Calculated properties

formula & theory & remark & result \\
\hline
gas-phase oxidative addition Ir(MeCp) + H2S → IrH(MeCp)(SH) & ωB97M-V//ωB97X-D3(BJ) & this method missed its lab check on activation energies; strong spin-orbit coupling is left out & ΔH‡(298 K) relative to separated reactants on the singlet surface -121.3 kJ mol⁻¹ \\
abstraction reaction SiH$_2$I$_2$ + Br → SiHI$_2$ + HBr in the gas phase & PBE0-D3(BJ)//ωB97X-D3(BJ) & the same calculation in ωB97M-V missed its lab check on activation energies; the saddle lies below the separated products & enthalpy of the doublet transition state relative to the separated reactants at 298 K -35.1 kJ mol⁻¹ \\
exchange reaction SiCl(CH$_3$)$_3$(g) + GeH$_4$(g) → SiH(CH$_3$)$_3$(g) + GeH$_3$Cl(g) & r²SCAN-D4//ωB97X-D3(BJ) & not checked against measurements & ΔH‡(298 K) relative to separated reactants on the singlet surface 202.2 kJ mol⁻¹ \\
gas-phase protonolysis of CpTa(CO)4 by HCl, giving TaCl(CO)$_4$ and CpH & PBE0-D3(BJ)//ωB97X-D3(BJ) & the same calculation in ωB97M-V missed its lab check on activation energies & ΔH‡(298 K) relative to separated reactants on the singlet surface 144.8 kJ mol⁻¹ \\
the gas-phase protolysis BF2CH3 + HF → BF3 + CH4 & CCSD(T)//ωB97X-D3(BJ) & the same calculation in ωB97M-V missed its lab check on activation energies & ΔH‡(298 K) relative to separated reactants on the singlet surface 113.9 kJ mol⁻¹ \\
gas-phase oxidative addition of CH3CH2I to RuCl2(CO)2 to form Ru(C2H5)Cl2I(CO)2 & ωB97M-V//ωB97X-D3(BJ) & this method missed its lab check on activation energies; backside and radical paths weren't searched & ΔH‡(298 K) relative to separated reactants on the singlet surface 27.7 kJ mol⁻¹ \\
the gas-phase protolysis MoH3Cl + H2 → MoH4 + HCl & ωB97M-V//ωB97X-D3(BJ) & this method missed its lab check on activation energies; the saddle lies below the separated products & enthalpy barrier at 298 K with respect to the free reactants on the triplet potential energy surface 134.7 kJ mol⁻¹ \\
gas-phase protolytic ligand exchange between RhF$_6$ and CH$_3$CH(CH$_3$)OH forming Rh(CH$_3$CH(CH$_3$)O)F$_5$ and HF & PBE0-D3(BJ)//ωB97X-D3(BJ) & the same calculation in ωB97M-V missed its lab check on activation energies; spin-contaminated; part of the path wasn't followed, so the barrier may be higher & enthalpy of the doublet transition state relative to the separated reactants at 298 K 49.8 kJ mol⁻¹ \\